Q: What does DFT-PBEsol give for randomly placed interstitial C atoms in TiSi (Pnma) (6.2 per 100 lattice sites) (remark: the interstitials may not be on their most stable site)?
A: The shortest C–C distance is 2.79 angstrom, the shortest C–Si distance is 1.94 angstrom, the shortest C–Ti distance is 1.99 angstrom, the shortest Si–Si distance is 2.31 angstrom, the shortest Si–Ti distance is 2.43 angstrom and the shortest Ti–Ti distance is 2.94 angstrom.